DFT results

Compound  Symmetry  System  Method  Remark  Result
GaHf4AsN2  No. 187  neutral antisite Ga on the Hf sublattice (site 2 of 2), 32-atom cell, chemical potentials of the pure elements  MS-PBEl  doubtful: it includes the strain energy of another functional's geometry  formation energy 3.05 eV
ZrHf2S3Se3  No. 157  atomically thin sheet, 3L  rev-vdW-DF2  -  directionally averaged hole effective mass (harmonic mean) 0.209 m_0
MgPtAs  F-43m  (110) surface, 8.6 Å film  HSE06  -  density of electronic states g(E) within roughly 0.2 eV on either side of the Fermi level 0.315 states/eV per atom
Pd3Te8  R-3  -  PBEsol+DMFT  -  largest persistent d-electron local moment in the paramagnet 0.023 Bohr magnetons; maximum instantaneous local moment of a d shell 0.790 Bohr magnetons
wolframite NbInO4(010) slab  -  5.8 Å slab  SCAN+rVV10  -  VBM depth below vacuum 7.50 eV
Nb2W3Mo4  P-3m1  -  PET-MAD-S 1.6 (machine-learned potential)  -  ΔH_f -0.07 eV per atom
CuNb2C MAX phase(11-20) slab  -  7.8 Å slab  HSE06  -  calculated electronic band gap 0.00 eV
Zr5VRu4  P4/mmm  (101) surface, 12.7 Å film  r2SCAN  doubtful  surface energy per unit area 2.34 J m-2